Calculated properties

Calculations on nitrogen substituting for sulfur in 2H-WS₂ with HSE06 (remark: not checked against measurements) yield a most positive thermodynamically stable charge state of 0.00 e and a minimum stable charge state of -1 e.
With r2SCAN with HSE06 band edges, we obtain for Ru on B's site in Al7BN8 (Cm) (an ordered alloy) (remark: a charge may not be stable) a most positive thermodynamically stable charge state of 3 e.
With dielectric-dependent range-separated hybrid r2SCAN, we obtain for SH on Se's site in free-standing monolayer 1T-PtSe2 a maximum stable defect charge q_max of 1 e and a lowest stable charge state of -1 e.
With HSE06, we obtain for magnesium substituting for gallium in zinc blende GaSb (F-43m, No. 216) (remark: not checked against measurements) a most positive thermodynamically stable charge state of 0.00 e and a minimum stable charge state of -1 e.